Calculated properties

Crystal  Method  Remark  Result
gas-phase protolysis Al(CH3CH(CH3)O)(CH3)2 + HCOOH → Al(CH3CH(CH3)O)(HCOO)(CH3) + CH4  ωB97M-V//ωB97X-D3(BJ)  -  reaction enthalpy ΔH_r (298 K) -203.4 kJ/mol; reaction Gibbs energy Δ_rG at 100 °C and 1 bar -182.9 kJ/mol; reaction Gibbs energy Δ_rG at 200 °C and 1 bar -177.5 kJ/mol; reaction Gibbs energy Δ_rG at 300 °C and 1 bar -172.2 kJ/mol; reaction Gibbs energy Δ_rG at 400 °C and 1 bar -166.8 kJ/mol
the gas-phase reaction AlH3 + NH3 → AlH2(NH2) + H2  CCSD(T)//PBE0-D3(BJ)  not checked against measurements  ΔrH(298 K) -91.6 kJ/mol
gas-phase reaction SiH2(CH3)2 → Si(CH3)2 + H2  PBE0-D3(BJ)  not checked against measurements  heat of reaction, ΔH, at 298 K 242.7 kJ/mol; entropy of reaction at 298 K and 1 bar 135 J/(mol K)
CoCl2 + HCl → CoHCl3 (gas phase, oxidative addition)  CCSD(T)//ωB97X-D3(BJ)  the same calculation in ωB97M-V missed its lab check on transition metals' reaction enthalpies; spin-contaminated; a large T1 diagnostic; a species has a lower, rearranged form  reaction enthalpy ΔH_r (298 K) 171.2 kJ/mol